HMe-amd adsorbed on Al-terminated Ni2Al3(10-11), HMe-amd: N,N'-dimethylacetamidine / optB88-vdW//rev-vdW-DF2 (remark: the same calculation in rev-vdW-DF2 missed its lab check on binding energies) / harmonic free energy of adsorption at 10 Pa and 200 °C: -1.11 eV / harmonic free energy of adsorption at 10 Pa and 300 °C: -0.78 eV / harmonic free energy of adsorption at 10 Pa and 400 °C: -0.46 eV
α-cristobalite SiO2(101) with 4.9 single silanols per nm², band of the torsion of OH bonded to Si (one mode per cell) at the reacting site before the step Zn-O-H* + Hf(NMe2)4 → Zn-O-Hf(NMe2)3* + HNMe2 (earlier: ZnMe2 binds at O-H and loses Me as CH4, then H2O replaces the grafted group's Me with OH, releasing CH4), 1.6 nm² cell / r²SCAN+rVV10 / band composition (share of the assigned motion): 80 %
amorphous HfO2 surface at a coverage of 6.7 OH per nm², C atom (in C12H33HfN4; bonded to 3 H and N; one of 4 alike) of reacted Hf(NEtMe)4 (turned into C12H33HfN4 (with H from the slab, on O)), coverage = 0.42/nm2 / r²SCAN ΔSCF on r²SCAN+rVV10 geometries (remark: its lab check passed, but had no case like this; one small patch, and a learned potential made the glass; other products may be lower) / C 1s binding energy (referenced to the vacuum level of the adsorbate-free surface, calibrated to one measured line): 289.60 eV
Co(CO)3(NO) adsorbed on Si-terminated CoSi2(111) precovered with 5.4 N per nm², supercell area of 1.12 nm² / rev-vdW-DF2 (remark: the surface itself rearranges; the layer rearranges into a higher form than its reference, and a lower one may exist; the layer has a lower arrangement that the search missed; may include a further rebuilding of the surface; the layer is metastable) / net Bader charge of the adsorbate: -1.70 e / work function change upon adsorption, ΔΦ: 0.08 eV / harmonic ν_max of the adsorbate: 2066 cm^-1
CdSe (P63mc), interstitial Li at the I2 stacking fault on (0001), charge +1, relative to its lowest site in the bulk on the polar fault's lower-energy side / PBEsol on rescaled r²SCAN geometries (VASP) (remark: not checked against measurements; uncertain by about 0.01 eV from the potential step across the fault) / site energy E_site for a position adjacent to 4 Se and offset 1.3 Å from the middle of the fault toward the anion-polar face: -0.115 eV
tetragonal HfSiO4 (I41/amd), nickel replacing hafnium (Ni_Hf), charge -1, spin 3/2, about Cs symmetry, nucleus: Si with 4 O at 1.62 Å, 2.82 Å from the atom with the most spin / hybrid DFT (HSE06) (remark: the isotropic part lacks core polarization) / ²⁹Si HFC Axx (principal value of smallest magnitude): 4.54 MHz / median-magnitude eigenvalue of A(²⁹Si): 5.25 MHz / largest-magnitude principal component of A(²⁹Si): 6.49 MHz
hexagonal HfB2 (P6/mmm), oxygen interstitial defect (O_i), 1 bar O2 atmosphere, in the absence of compound formation / r²SCAN+rVV10 on rescaled r²SCAN geometries (remark: not checked against measurements) / log₁₀ solubility of O (O/host atomic ratio) at 100 °C: -29.6 / log₁₀ solubility of O (O/host atomic ratio) at 400 °C: -18.6 / log₁₀ solubility of O (O/host atomic ratio) at 800 °C: -13.5
4H-SiC, titanium replacing silicon complexed with beryllium replacing silicon (Ti_Si–Be_Si), 4H polytype, charge -2, on the Si site with 4 C at 1.89 to 1.90 Å and the Si site with 4 C at 1.88 to 1.89 Å, atom: Be with 4 C at 1.88 to 1.92 Å, part of the defect / PBEsol ΔSCF on r²SCAN geometries (remark: such values missed their lab check, which had only other elements) / Be 1s BE shift referenced to the beryllium-on-silicon defect with charge -2: 0.16 eV
reaction Al(CH3CH(CH2)CH3)2(Cp)* → Al(CH3CH(CH2)CH3)2* + (Cp)* on Al/Cu-terminated θ-CuAl2(101) / rev-vdW-DF2 (remark: this method puts whole depositions too far uphill) / reaction energy for separately adsorbed reactants and products: -0.22 eV
the gas-phase reaction Mg(OMe)2 + NH3 → Mg(NH2)(OMe) + MeOH / transition-state theory on ωB97M-V//PBE0-D3(BJ) (remark: not checked against measurements; the saddle lies below the separated products; the reactants first form a complex; the barrier from the reactants' complex may be much higher) / log10 of the rate per molecule in s⁻¹ at a co-reactant partial pressure of 100 Pa and 200 °C: 2.2 / log10 of the rate per molecule in s⁻¹ at a co-reactant partial pressure of 100 Pa and 300 °C: 3.3 / log10 of the rate per molecule in s⁻¹ at a co-reactant partial pressure of 100 Pa and 400 °C: 4.1
rearranged clean β-Si3N4(0001) + 12.0 Cl(ads) per nm², reaction 1/2 Cl2(g) → Cl(surface), 1.50 nm² supercell / HSE06//r²SCAN+rVV10 (remark: not checked against measurements; a rebuilt layer, which a real surface needn't reach; its edge-sharing tetrahedra may be unusually reactive) / average reaction energy from zero to this coverage: -1.39 eV / coverage-averaged reaction energy, 9.3 nm⁻² → this coverage: -0.89 eV
theta-Al2O3 (C2/m), silicon replacing aluminum (Si_Al), charge 0, spin 1/2, on the Al site with 4 O at a mean 1.77 Å, about C1 symmetry, nucleus: Si with 4 O at 1.69 to 1.75 Å, part of the defect and with the most spin / hybrid DFT (HSE06) (remark: this charge is never the stable one; the isotropic part lacks core polarization) / ²⁹Si HFC Axx (principal value of smallest magnitude): -596 MHz / median-magnitude eigenvalue of A(²⁹Si): -596 MHz / largest-magnitude principal component of A(²⁹Si): -703 MHz
the reaction H2* → 2 H* on Ru(0001) precovered with 6.9 CH3 per nm², 1.02 nm² cell / harmonic transition-state theory on RPBE//rev-vdW-DF2 / log₁₀(k_−1/s⁻¹), reverse step, per site with θ = 1 for each reacting adsorbate, T = 300 °C: 10.9 / log10 of the reactive sticking coefficient at 300 °C, neglecting site blocking by the layer: -1.0
WF6 on GaAs(110) with every top Ga capped by one OH and every top As capped by one H, coverage 0.74 × 10¹⁴ cm⁻², molecular state / ωB97M-V//r²SCAN+rVV10 (remark: not checked against measurements; the surface is metastable, as it has a lower form; at best metastable, as a reacted form is lower in r2SCAN+rVV10) / adsorption energy, defined as E(adsorbate/surface) − E(surface) − E(free adsorbate): -1.14 eV
hexagonal BN, hydrogen interstitial defect complexed with a nitrogen antisite on the boron site (H_i–N_B), at the measured lattice, charge 0, Cs symmetry, local vibrational mode: the only one, mainly a stretch of N-H / hybrid DFT (HSE06) / ω_harm: 3659 cm^-1
a-InGaZnO (In:Ga:Zn = 2:1:1), O atom (bonded to 3 In and 1 Zn; 3.95 Å from the defect) at an O vacancy holding two H (charge 0; as two H on metals; the missing O was bonded to 1 In, 2 Ga and 1 Zn; nearest metals Ga at 1.7 Å, Zn at 1.8 Å, In at 2.2 Å, Ga at 3.1 Å and In at 3.7 Å) / DFT (r2SCAN) (remark: such values missed their lab check; a learned potential made the glass) / ¹⁷O quadrupolar coupling constant C_Q: 2.62 MHz / quadrupolar asymmetry parameter ηQ: 0.82
zinc-blende SiGe (F-43m), Mn on Si's site, an ordered alloy, charge +1, spin 1, about Td symmetry, nucleus: Si with 4 Ge at 2.40 Å, 7.86 Å from the atom with the most spin, mean of 12 alike / PBEsol on HSE06 geometries (remark: may be spin-contaminated) / site spin magnetisation (Voronoi-cell integration): -0.009 electrons
monoclinic ZrO2, germanium replacing zirconium complexed with fluorine replacing oxygen (Ge_Zr–F_O), charge 0, spin 1/2, on the O site with 3 Zr at a mean 2.09 Å, about C1 symmetry, nucleus: F with 2 Zr at 2.10 to 2.22 Å, part of the defect, 2.48 Å from the atom with the most spin / PBEsol on HSE06 geometries (remark: this charge is never the stable one) / site spin magnetisation (Voronoi-cell integration): 0.039 electrons
metal-ferroelectric-metal stack of (001)-oriented P4mm KNbO3 and Pt(001) electrodes at zero bias, 16 cation planes thick, ending in NbO2 below and KO above, fcc Pt strained to fit the film, abrupt single-domain model, polarized toward the top interface, reached by spontaneous reversal from the opposite polarity, at the interface that the polarization points toward / r²SCAN+rVV10 (remark: not checked against measurements) / interlayer spacing between the last cation layer of the film and the first electrode layer: 2.59 Å / Δz_buckling (first electrode layer): 0.43 Å / electrode Bader charge (half nearest the interface): 0.20 e/nm² / mean Bader charge q_Bader of the film's outermost O: -1.09 e / maximum vertical offset Δz of the film's O from its outermost cations (positive toward the electrode): 0.14 Å
orthorhombic PdSi (Pnma), freestanding 0.17 nm thick membrane with (010) surface orientation, made, 1-atomic-layer slab, [001] transport direction, 300 K / DFT (r2SCAN) (remark: not checked against measurements; as cut, the layer is separate chains rather than a bonded sheet; partly reconstructed from the ideal cut) / width-normalized ballistic conductance: 1.87 G₀/nm / area-normalized ballistic conductance: 0.842 ×10¹⁵ S/m² / ballistic conductance per unit area relative to bulk: 1.84 / electrical conductivity normalized to the bulk value for the same constant relaxation time: 0.846
a-In-Zn-O (cation ratio In:Zn = 1:1), O atom (bonded to 3 In and 1 Zn; 2.87 Å from the defect) at an O vacancy holding two H (charge +2; as one H on metal and a hydroxyl; the missing O was bonded to 3 In and 1 Zn; nearest metals Zn at 1.8 Å, In at 2.2 Å, In at 2.3 Å, In at 2.8 Å and In at 3.0 Å) / LAK on r²SCAN geometries (remark: such values missed their lab check; a learned potential made the glass) / ¹⁷O quadrupolar coupling constant C_Q: -0.83 MHz
MoSi2 (I4/mmm), free-standing 1.13 nm thick (110) film, 5 atomic layers, with 5.6 Cl atoms/nm² adsorbed in an ordered layer on the top face, 300 K, current along [1-1-1] / DFT (r2SCAN) (remark: not checked against measurements) / ballistic conductance per unit width at E − EF = -0.2 eV: 5.68 G₀/nm / ballistic conductance per unit width at E − EF = -0.1 eV: 4.92 G₀/nm / ballistic conductance per unit width at E − EF = +0.1 eV: 5.42 G₀/nm / ballistic conductance per unit width at E − EF = +0.2 eV: 4.96 G₀/nm
a-Ga-Zn-O (cation ratio Ga:Zn = 5:1), O atom (bonded to 2 Ga and 1 Zn; 2.07 Å from the defect) at an O vacancy (charge +2; the missing O was bonded to 3 Ga; nearest metals Ga at 1.5 Å, Ga at 2.0 Å, Ga at 2.8 Å, Ga at 3.0 Å and Ga at 3.4 Å) / HSE06 on r²SCAN geometries (remark: such values missed their lab check; a learned potential made the glass) / ¹⁷O quadrupolar coupling constant C_Q: 6.47 MHz
GaN, missing gallium atom complexed with indium replacing gallium (v_Ga–In_Ga), N↑ − N↓ equivalent to 1 μB at q = -2 and 0 μB at q = -3 / HISS (remark: such barriers missed their lab check, and real ones can be far lower) / classical electron-capture energy barrier from the crossing of the configuration-coordinate curves, initial charge -2: 0.16 eV / Marcus electron-capture barrier, q = -2: 0.18 eV / Marcus hole-capture barrier, q = -3: 1.47 eV